Within PET-MAD-S 1.6 (machine-learned potential), FrRb₄H₅ in Immm (remark: without LO-TO splitting) is found to have a maximum zone-center phonon frequency (no LO-TO splitting) of 699 cm⁻¹. Within PET-OMAD-S (machine-learned potential), YSc2In2N5 in I4/mmm (remark: without LO-TO splitting) is found to have a maximum zone-center phonon frequency (no LO-TO splitting) of 599 cm⁻¹. Within PBEsol, CoPtNiAl in R3m (remark: without LO-TO splitting) is found to have a maximum zone-center phonon frequency (no LO-TO splitting) of 358 cm⁻¹. MgZrRhIn in F4̄3m was studied in PBEsol (remark: without LO-TO splitting), where its maximum zone-center phonon frequency (no LO-TO splitting) equals 297 cm⁻¹. Within PBEsol, Ti₂Ru₅Al₃ in P2/m (remark: without LO-TO splitting) is found to have a maximum zone-center phonon frequency (no LO-TO splitting) of 355 cm⁻¹. CaAg₂TeSe₄ in Imma was studied in PBEsol (remark: without LO-TO splitting), where its maximum zone-center phonon frequency (no LO-TO splitting) equals 221 cm⁻¹. AuCu₂In₄ in C2/m was studied in LDA (remark: without LO-TO splitting), where its maximum zone-center phonon frequency (no LO-TO splitting) equals 210 cm⁻¹. Within PBEsol, Y₂AsSb in P6₃/mmc (remark: without LO-TO splitting) is found to have a maximum zone-center phonon frequency (no LO-TO splitting) of 198 cm⁻¹. Within PET-MAD-S 1.6 (machine-learned potential), Y₃Rh₂In in P4/mmm (remark: without LO-TO splitting) is found to have a maximum zone-center phonon frequency (no LO-TO splitting) of 190 cm⁻¹. Within PBEsol, VCoNi₂Si₅ in Imm2 (remark: without LO-TO splitting) is found to have a maximum zone-center phonon frequency (no LO-TO splitting) of 419 cm⁻¹. Within PBEsol, ScFeGe in I4/mmm (remark: without LO-TO splitting) is found to have a maximum zone-center phonon frequency (no LO-TO splitting) of 318 cm⁻¹. Within MACE-MPA-0 (machine-learned potential), AgCd₂AlO₄ in I4̄2m (remark: without LO-TO splitting) is found to have a maximum zone-center phonon frequency (no LO-TO splitting) of 651 cm⁻¹. In2Te5 in C2/m was studied in rVV10 (remark: without LO-TO splitting), where its maximum zone-center phonon frequency (no LO-TO splitting) equals 184 cm⁻¹. Ti4AuInC2 in P-6m2 was studied in PET-OMat-S (machine-learned potential) (remark: without LO-TO splitting), where its maximum zone-center phonon frequency (no LO-TO splitting) equals 622 cm⁻¹. Within PBEsol, FeCoZn in I4mm (remark: without LO-TO splitting) is found to have a maximum zone-center phonon frequency (no LO-TO splitting) of 275 cm⁻¹. Within PBEsol, HfPtGe in P-62m (remark: without LO-TO splitting) is found to have a maximum zone-center phonon frequency (no LO-TO splitting) of 250 cm⁻¹. Sc₄HfN₅ in Immm was studied in PBEsol (remark: without LO-TO splitting), where its maximum zone-center phonon frequency (no LO-TO splitting) equals 572 cm⁻¹. Within SevenNet-0 (machine-learned potential), Ti₅Cu in Cmmm (remark: without LO-TO splitting) is found to have a maximum zone-center phonon frequency (no LO-TO splitting) of 174 cm⁻¹. Pt₅Al in C2/m was studied in EAM (force field) (remark: without LO-TO splitting), where its maximum zone-center phonon frequency (no LO-TO splitting) equals 285 cm⁻¹. Within PET-MAD-S 1.6 (machine-learned potential), In₂PAs in P6̄m2 (remark: without LO-TO splitting) is found to have a maximum zone-center phonon frequency (no LO-TO splitting) of 203 cm⁻¹. Pd₅Te in C2/m was studied in PET-OMat-S (machine-learned potential) (remark: without LO-TO splitting), where its maximum zone-center phonon frequency (no LO-TO splitting) equals 198 cm⁻¹. InCu3O2 in Cmce was studied in PBEsol (remark: without LO-TO splitting), where its maximum zone-center phonon frequency (no LO-TO splitting) equals 630 cm⁻¹. Within MACE-MPA-0 (machine-learned potential), SnGeTe₃ in Ima2 (remark: doubtful: it relaxed to a cell whose proportions differ from the given one's by over 8%; without LO-TO splitting) is found to have a maximum zone-center phonon frequency (no LO-TO splitting) of 172 cm⁻¹. Within PET-OMat-S (machine-learned potential), HfPd₅In₄ in P4/mmm (remark: without LO-TO splitting) is found to have a maximum zone-center phonon frequency (no LO-TO splitting) of 150 cm⁻¹. Within MACE-MPA-0 (machine-learned potential), Zr₄CrZn₃ in P4/mmm (remark: without LO-TO splitting) is found to have a maximum zone-center phonon frequency (no LO-TO splitting) of 187 cm⁻¹. MgPd₂Cu in Fm3̄m was studied in EAM (force field) (remark: without LO-TO splitting), where its maximum zone-center phonon frequency (no LO-TO splitting) equals 343 cm⁻¹. Nb₂CoAl₃ in P6₃/mmc was studied in SevenNet-l3i5 (machine-learned potential) (remark: without LO-TO splitting), where its maximum zone-center phonon frequency (no LO-TO splitting) equals 576 cm⁻¹. Within MEAM (force field), CoAl3 in P63/mmc (remark: without LO-TO splitting) is found to have a maximum zone-center phonon frequency (no LO-TO splitting) of 471 cm⁻¹. BaPtAl2 in R3m was studied in PBEsol (remark: without LO-TO splitting), where its maximum zone-center phonon frequency (no LO-TO splitting) equals 353 cm⁻¹. SrAg2Zn in R-3m was studied in PBEsol (remark: without LO-TO splitting), where its maximum zone-center phonon frequency (no LO-TO splitting) equals 174 cm⁻¹. Within PBEsol, CrCo₄ in I4/m (remark: doubtful; without LO-TO splitting) is found to have a maximum zone-center phonon frequency (no LO-TO splitting) of 267 cm⁻¹. Zr2TiNbN4 in P4mm was studied in PBEsol (remark: without LO-TO splitting), where its maximum zone-center phonon frequency (no LO-TO splitting) equals 631 cm⁻¹.